Computed values

formula  symmetry  theory  result
NbVRh6  P4/mmm, no. 123  r2SCAN meta-GGA  plasma frequency ωp 5.47 eV; rms Fermi velocity ⟨v_F²⟩^(1/2) 5.66 ×10⁵ m/s; λ × ρ0 9.94 ×10⁻¹⁶ Ω m²; lowest plasma frequency ωp 5.27 eV; maximum plasma frequency 5.57 eV; resistivity × MFP along the best axis 9.45 ×10⁻¹⁶ Ω m²
Cs2SnBrCl3  I4mm, no. 107  r2SCAN+rVV10  electron effective mass 0.35 m0